Calculated properties

Cu3Ti2Nb2O12 (C2/m, monoclinic)
functional: HSE06
sizes of the largest moments within atomic spheres (Cu): 0.74 μB

ordered K0.25Na0.75CdF3 (Im-3, cubic)
functional: r2SCAN with spin–orbit coupling
valence spin splitting: 0.00 meV
valence spin splitting coefficient α: 0.00 eV Å
conduction spin splitting: 0.00 meV
conduction spin splitting coefficient α: 0.00 eV Å